Computed values

formula; space group; case; functional; result
PdPtTi₂Si₂; Pmn2₁, #31; -; MACE-MPA-0 (machine-learned potential); K0 178 GPa
K2Li2SeTe; P4mm; -2.4% uniaxial strain along [110]; r2SCAN meta-GGA; "cell parameter a 4.612 angstrom; length of lattice vector c 7.576 angstrom; ρ 3.078 g/cm^3; average nearest-neighbor distance 2.940 angstrom; minimum first-shell coordination distance d_min of Te 2.804 angstrom; longest Te bond length in the first coordination shell 2.804 angstrom"